Calculated properties

NaTlSb2Se4 [C2/m], +2% uniaxial strain along [001], other dimensions held | SevenNet-0 (machine-learned potential) (remark: without LO-TO splitting) | highest-frequency Γ mode without LO–TO splitting: 166 cm-1
TiVO₄ [P2₁/c, no. 14], -1.5% biaxial strain in the (001) plane | PBEsol | mean density of states in a window of roughly ±0.4 eV centred on EF: 0.443 states/eV per atom | spin polarization near the Fermi level: 77.27 % | maximum local spin moment: 0.908 μB | elastic strain energy: 6.062 meV per atom | mean in-plane stress σ∥ (positive = tensile): -6.202 GPa
MgNiC [P6222] | PBE | formation energy from the elements: 0.31 eV atom⁻¹
CuBr, sheet, on the lattice of CuI | PBEsol+D3 | computed energy gap: 1.98 eV
Li₂TiWO₆ [R3, no. 146] | PBE | volume: 10.3 Å^3/atom
W₂AlN₃ [C2/m, no. 12], on the lattice of W2VN3 | PBEsol | mean density of states in a window of roughly ±0.4 eV centred on EF: 0.247 states/eV per atom
ordered Mg₀.₂₅Zn₀.₇₅O [P3m1, no. 156], -1% biaxial strain in the (0001) plane | PBE (remark: without LO-TO splitting) | highest-frequency Γ mode without LO–TO splitting: 581 cm-1
MgAlSe2I [P2/m] | PBE+D3(BJ) | volume: 27.2 Å^3/atom